First-principles data

At the PBEsol on r²SCAN geometries level, Ga_Zr substitutional defect in amorphous Zr41Si11N48 (mean across local environments, one per site) (remark: not checked against measurements; a learned potential made the glass; some hops differ from the host atom's; sites were chosen for an easy hop of the host's atom) shows an impurity–vacancy binding energy with a neighboring V_Zr (positive values mean attraction) of -0.15 eV and a ΔEa vs Zr self-diffusion, vacancy hop (barrier difference − binding) of -0.96 eV.